Simulation summary

| compound | space group | system | theory | mean surface energy of the equilibrium shape [J/m²] | share of the equilibrium shape on its main form of face [%] | flatness of the equilibrium shape | elongation of the equilibrium shape | sphericity of the equilibrium shape | formation energy of a 5 nm particle [eV per atom] |
|---|---|---|---|---|---|---|---|---|---|
| Sc13S16 | R-3m, #166 | - | r²SCAN | 0.70 | 43 | 1.59 | 1 | 0.85 | -2.008 |
| BaPbAl4O2(BO3)4 | P-1, #2 | - | r²SCAN | 0.42 | 43 | 1.56 | 2.55 | 0.75 | -2.770 |
| Pd3Se6S2 | R-3, #148 | - | r2SCAN+rVV10 | 0.56 | 51 | 1 | 1.07 | 0.93 | -0.155 |
| hafnium oxide (HfO2) | Pbca, #61 | face: (4 1 1) | r²SCAN | 1.39 | 64 | 1.02 | 1.04 | 0.90 | -3.662 |